DFT results

cadmium titanate (CdTiO3) (space group No. 161), using the CdZrO3 cell parameters by SevenNet-0+D3(BJ) (machine-learned potential) => elastic constant C11 126.8 GPa, elastic constant C12 56.70 GPa, elastic constant C13 -3.54 GPa, elastic constant C33 65.77 GPa, elastic constant C44 -1.58 GPa
LaCdGa intermetallic (space group No. 187) by SevenNet-0 (machine-learned potential) => elastic constant C11 51.95 GPa, elastic constant C12 78.08 GPa, elastic constant C13 40.95 GPa, elastic constant C33 41.19 GPa, elastic constant C44 12.81 GPa
Al3Sn (space group Pm-3n) by MACE-MPA-0 (machine-learned potential) (remark: doubtful: the cell is unstable against strain in DFT) => elastic constant C11 82.25 GPa, elastic constant C12 34.64 GPa, elastic constant C44 -35.03 GPa
body-centered cubic titanium by PBE (remark: doubtful: the cell is unstable against strain in DFT) => elastic constant C11 91.81 GPa, elastic constant C12 114.0 GPa, elastic constant C44 41.64 GPa
GaAl4BN6 (space group No. 156) by SevenNet-0 (machine-learned potential) => elastic constant C11 156.4 GPa, elastic constant C12 333.4 GPa, elastic constant C13 114.9 GPa, elastic constant C33 414.1 GPa, elastic constant C44 74.09 GPa
lanthanum scandate (LaScO3) (space group No. 156) by PBEsol (remark: doubtful: the cell is unstable against strain in DFT) => elastic constant C11 201.9 GPa, elastic constant C12 157.3 GPa, elastic constant C13 83.59 GPa, elastic constant C33 142.3 GPa, elastic constant C44 66.86 GPa
fcc tungsten by SevenNet-0 (machine-learned potential) (remark: doubtful: the cell is unstable against strain in DFT) => elastic constant C11 148.4 GPa, elastic constant C12 213.6 GPa, elastic constant C44 -59.47 GPa
K2CdH2Br2 (space group No. 123) by MACE-MPA-0+D3(BJ) (machine-learned potential) => elastic constant C11 48.78 GPa, elastic constant C12 25.38 GPa, elastic constant C13 -0.63 GPa, elastic constant C33 18.36 GPa, elastic constant C44 -11.64 GPa
Co2Cu (space group P4/mmm) by PBE (remark: doubtful: the cell is unstable against strain in DFT) => elastic constant C11 224.9 GPa, elastic constant C12 12.80 GPa, elastic constant C13 120.9 GPa, elastic constant C33 192.4 GPa, elastic constant C44 77.70 GPa
gallium copper sulfide (GaCuS2) (space group No. 156) by WC (remark: doubtful: the cell is unstable against strain in DFT) => elastic constant C11 104.3 GPa, elastic constant C12 98.50 GPa, elastic constant C13 64.80 GPa, elastic constant C33 181.0 GPa, elastic constant C44 0.57 GPa
delta-vanadium nitride by PBE (remark: doubtful) => elastic constant C11 618.9 GPa; vs expt.: VN (cubic, Fm-3m): C11 = 530 GPa (epitaxial single-crystal film on MgO(001), 1.2 um thick, SAW velocity directional variation)
strontium yttrium ruthenate (Sr2YRuO6) (space group No. 148) by MACE-MPA-0 (machine-learned potential) => elastic constant C11 200.6 GPa, elastic constant C12 126.6 GPa, elastic constant C13 91.61 GPa, elastic constant C33 185.5 GPa, elastic constant C44 -12.30 GPa
sodium tantalum sulfide (NaTaS3) (space group No. 161) by PET-OMAD-S+D3(BJ) (machine-learned potential) (remark: doubtful: the cell is unstable against strain in DFT) => elastic constant C11 101.5 GPa, elastic constant C12 78.00 GPa, elastic constant C13 43.99 GPa, elastic constant C33 81.12 GPa, elastic constant C44 -5.23 GPa
Ba2ZnSO6 (space group No. 225) by PBE (remark: doubtful: the cell is unstable against strain in DFT) => elastic constant C11 -1302 GPa, elastic constant C12 831.5 GPa, elastic constant C44 95.88 GPa
AgLi7O4 (space group R-3m) by MACE-MPA-0 (machine-learned potential) => elastic constant C11 77.80 GPa, elastic constant C12 42.28 GPa, elastic constant C13 21.70 GPa, elastic constant C33 77.39 GPa, elastic constant C44 7.66 GPa
BeLa2Sb2Te (space group No. 187) by PBE (remark: doubtful: the cell is unstable against strain in DFT) => elastic constant C11 42.11 GPa, elastic constant C12 24.13 GPa, elastic constant C13 29.10 GPa, elastic constant C33 77.52 GPa, elastic constant C44 -6.94 GPa